Simulation summary

r2SCAN run on WMo3 (space group No. 223), neutral missing tungsten atom (VW), supercell of 32 atoms finished: DOS near EF (about ±0.4 eV) = 0.619 states/eV per atom
r2SCAN run on Mo2Ir3Co3 (space group No. 187), rhenium on the molybdenum site (ReMo) (site 1 of 2), 1 out of 6 finished: DOS near EF (about ±0.4 eV) = 0.607 states/eV per atom, spin polarisation of the electronic states near the Fermi level = -4.57 %, total magnetic moment per cell = 11.49 μ_B, maximum spin magnetic moment on a single atom = 1.518 μ_B